{"formula": "Pd2Se3Te3", "sg": "R-3m", "xc": "r2SCAN+rVV10", "density [g/cm³]": 7.64, "cohesive energy [eV/atom]": 3.19, "states at Fermi level [per eV per atom]": 0.557}
{"formula": "KLiSe", "sg": "P4/nmm", "xc": "r2SCAN+rVV10", "density [g/cm³]": 2.89, "energy above competing phases [meV/atom]": -59, "cohesive energy [eV/atom]": 3.16}
{"formula": "K2NiF4-type cesium tetrachlorocadmate", "xc": "r2SCAN+rVV10", "density [g/cm³]": 3.74, "energy above competing phases [meV/atom]": -7, "cohesive energy [eV/atom]": 3.17}
{"formula": "BCs3P2", "sg": "P21/c", "case": "ISPIN = 1", "xc": "r2SCAN+rVV10", "density [g/cm³]": 3.46, "cohesive energy [eV/atom]": 3.20, "observed": "BCs3P2 (monoclinic): density = 3.548 g/cm³ (single crystal, X-ray density)"}
{"formula": "tetragonal Tl2201", "xc": "GGA-PBEsol", "density [g/cm³]": 8.16, "states at Fermi level [per eV per atom]": 0.12, "observed": "density = 8.06 g/cm³"}
{"formula": "ThPt2", "sg": "I4/mmm", "xc": "r2SCAN meta-GGA", "density [g/cm³]": 16.36, "energy above competing phases [meV/atom]": -63, "cohesive energy [eV/atom]": 7.09, "states at Fermi level [per eV per atom]": 0.30}
{"formula": "barium calcium carbonate", "sg": "R-3", "xc": "r2SCAN meta-GGA", "density [g/cm³]": 3.48, "energy above competing phases [meV/atom]": 18, "cohesive energy [eV/atom]": 6.07, "observed": "BaCa(CO3)2 (barytocalcite, P21/m): density = 3.7 g/cm³"}
{"formula": "Al3Au2Ga", "sg": "I-42d", "xc": "r2SCAN meta-GGA", "density [g/cm³]": 8.30, "energy above competing phases [meV/atom]": 3, "cohesive energy [eV/atom]": 3.83, "states at Fermi level [per eV per atom]": 0.31}
{"formula": "AcCoN3", "sg": "C2/m", "xc": "r2SCAN meta-GGA", "density [g/cm³]": 6.49, "energy above competing phases [meV/atom]": -5, "cohesive energy [eV/atom]": 5.09}
{"formula": "SnI2Cl6", "sg": "P-1", "xc": "r2SCAN+rVV10", "density [g/cm³]": 3.53, "energy above competing phases [meV/atom]": 43, "cohesive energy [eV/atom]": 2.28}
{"formula": "RbKCl2F2", "sg": "I4mm", "xc": "r2SCAN+rVV10", "density [g/cm³]": 2.85, "cohesive energy [eV/atom]": 3.09}
{"formula": "Na2BaPb", "sg": "F-43m", "xc": "BEEF-vdW", "density [g/cm³]": 4.46, "states at Fermi level [per eV per atom]": 0.15}
{"formula": "As2Mn2Zn", "sg": "P42/nmc", "xc": "r2SCAN meta-GGA", "density [g/cm³]": 5.36, "energy above competing phases [meV/atom]": 5, "cohesive energy [eV/atom]": 3.09}
{"formula": "MnIrB4", "sg": "Pmm2", "xc": "r2SCAN+rVV10", "density [g/cm³]": 9.37, "energy above competing phases [meV/atom]": 40, "cohesive energy [eV/atom]": 6.28, "states at Fermi level [per eV per atom]": 0.28}
{"formula": "AlIn5Sr2", "sg": "P4/mmm", "xc": "GGA-PBEsol", "density [g/cm³]": 6.17, "states at Fermi level [per eV per atom]": 0.43}
{"formula": "F15Hg8O4Sb3", "sg": "P1", "xc": "r2SCAN meta-GGA", "density [g/cm³]": 6.57, "cohesive energy [eV/atom]": 2.91}
{"formula": "BrI3Sr2", "sg": "Pmc21", "xc": "r2SCAN+rVV10", "density [g/cm³]": 4.39, "cohesive energy [eV/atom]": 3.67}
{"formula": "LiCuGa", "sg": "P63/mmc", "xc": "GGA-PBEsol", "density [g/cm³]": 5.83, "states at Fermi level [per eV per atom]": 0.27}
{"formula": "Ba2Ge3Ra3", "sg": "I-42m", "xc": "r2SCAN meta-GGA", "density [g/cm³]": 6.04, "cohesive energy [eV/atom]": 3.05, "states at Fermi level [per eV per atom]": 0.364}
{"formula": "Ir2Sc", "sg": "I-42d", "xc": "r2SCAN meta-GGA", "density [g/cm³]": 14.36, "cohesive energy [eV/atom]": 6.91, "states at Fermi level [per eV per atom]": 0.539}
{"formula": "Al2P4SiZn", "sg": "I-42m", "xc": "r2SCAN+rVV10", "density [g/cm³]": 2.87, "cohesive energy [eV/atom]": 4.08}
{"formula": "AlAsBiK3", "sg": "Pmc21", "xc": "r2SCAN meta-GGA", "density [g/cm³]": 3.79, "cohesive energy [eV/atom]": 2.36}
{"formula": "TiGeO4", "sg": "P21212", "xc": "GGA-PBEsol", "density [g/cm³]": 5.27}
{"formula": "C2KO2Zr3", "sg": "P3m1", "xc": "GGA-PBEsol", "density [g/cm³]": 5.67, "states at Fermi level [per eV per atom]": 0.12}